DFT results

crystal, symmetry, functional, mean Bader basin volume (V) [Å³], mean Bader basin volume (Pd) [Å³], mean Bader basin volume (Au) [Å³]
VPd2Au6, C2/m, r²SCAN, 10.5, 15.9, 17.9